r2SCAN+rVV10 run on CsPbTaO4 (P21/m) finished: Cs 5p PDOS per atom integrated over occupied states = 5.9, occupied Cs 5p band centre relative to the VBM = -6.28 eV, Pb 6s PDOS per atom integrated over occupied states = 1.7, occupied Pb 6s band centre relative to the VBM = -5.28 eV, Pb 6p PDOS per atom integrated over occupied states = 1.1, occupied Pb 6p band centre relative to the VBM = -2.50 eV
r²SCAN run on Pd3PtIn2 (Cmmm) finished: In 5p PDOS per atom integrated over occupied states = 2.0, occupied In 5p band centre relative to EF = -4.07 eV
r²SCAN run on NiRh2Pt6 (C2/m) finished: Ni 3d PDOS per atom integrated over occupied states = 8.6, occupied Ni 3d band centre relative to EF = -2.64 eV, Rh 4d PDOS per atom integrated over occupied states = 8.2, occupied Rh 4d band centre relative to EF = -2.85 eV, Pt 5d PDOS per atom integrated over occupied states = 8.9, occupied Pt 5d band centre relative to EF = -3.61 eV
r²SCAN run on Pd2Sc2O7 (Fd-3m) finished: Pd 4d PDOS per atom integrated over occupied states = 7.8, occupied Pd 4d band centre relative to the VBM = -3.38 eV, Sc 3d PDOS per atom integrated over occupied states = 1.1, occupied Sc 3d band centre relative to the VBM = -2.77 eV, O 2p PDOS per atom integrated over occupied states = 4.9, occupied O 2p band centre relative to the VBM = -2.74 eV